HSE06-D3(BJ)//r²SCAN+rVV10 run on α-cristobalite SiO2(101) with 4.9 × 10¹⁴ NH2 cm⁻², etch step (*O)SiF3 + HF(g) → *OH + SiF4(g) (HF breaking the last Si-O back bond; once the site has reacted with 2 HF), 1.63 nm² cell (remark: not checked against measurements; the surface is metastable, as it has a lower form) finished: adsorption energy of the pre-reaction complex (negative if exothermic) = -0.71 eV, E(separated products) − E(separated reactants) = 0.25 eV, ΔE on going from isolated reactants to isolated products at the preferred site among those tested = 0.01 eV, E(adsorbed products) − E(separated reactants) = -0.20 eV